Benchmark for SnI2 (C2/m)

Cohesive energy. Calculations give 2.64 eV/atom with r2SCAN+rVV10. Experiment gives 168 kcal/mol, or 2.43 eV per atom (298 K) and 2.27 eV per atom (heats of formation).

Density. Calculations give 5.01 g/cm³ with optB86b-vdW and 5.376 g/cm³ with r2SCAN+rVV10. Experiment gives 5.28 g/cm³ (298 K), 5.29 g/cm³ and 5285 kg/m³, or 5.285 g/cm³ (monoclinic, 298 K).

Formation energy. Calculations give -0.519 eV/atom with r2SCAN+rVV10 and -0.493 eV/atom with optB86b-vdW. In the lab it is -34.7 kcal/mol, or -0.502 eV/atom (formation enthalpy, 298 K).

Band gap. Calculations give 2.65 eV with GLLB-SC, 1.83 eV with BEEF-vdW, 1.45 eV with optB86b-vdW, 2.01 eV with HSE03, 1.82 eV with r2SCAN+rVV10, 1.50 eV with rVV10, 1.85 eV with DFT (r2SCAN), 2.06 eV with RS-DDH+SOC, 2.17 eV with hybrid DFT (HSE06), 1.56 eV with optB88-vdW and 1.19 eV with DFT (LDA). Measurements give 2.4 eV.